First-principles data

Task: estimate the r2SCAN result for vacancy-assisted Ir migration in dititanium nitride (Ti₂N) (space group P4₂/mnm) (on the Ti sublattice, in a pair with one Ti vacancy) (remark: not checked against measurements).
Answer: solute–vacancy binding enthalpy at 0 K (positive when the pair is bound) 0.60 eV